First-principles data

We ran SevenNet-l3i5 (machine-learned potential) on Cu2O5Zn3 [Imm2] and found that its softest optical mode frequency at q = 0 (negative if unstable) is 48.60 cm^-1. When CdCu3O4 [Pm] is calculated with PET-OMat-S (machine-learned potential), the softest optical mode frequency at q = 0 (negative if unstable) is 46.45 cm^-1. We ran GFN1-xTB (tight binding) on AsIn2P [P-4m2] ((001) plane strained biaxially by -2.4%) and found that its softest optical mode frequency at q = 0 (negative if unstable) is 25.43 cm^-1. We ran r2SCAN meta-GGA on L10 FePd and found that its softest optical mode frequency at q = 0 (negative if unstable) is 166.9 cm^-1. We ran MACE-MPA-0 (machine-learned potential) on HfZrNb2N4 [Pmmm] and found that its softest optical mode frequency at q = 0 (negative if unstable) is -61.30 cm^-1. We ran SevenNet-0 (machine-learned potential) on AsO4Sb [Pnna] and found that its softest optical mode frequency at q = 0 (negative if unstable) is -68.77 cm^-1. We ran DFT (PBEsol) on AlGa2As3 [P3m1] and found that its softest optical mode frequency at q = 0 (negative if unstable) is 57.88 cm^-1. When AlN [P6_3/mmc] (+1.5% uniaxial strain parallel to [11-20]) is calculated with PBEsol+D3, the softest optical mode frequency at q = 0 (negative if unstable) is 181.6 cm^-1.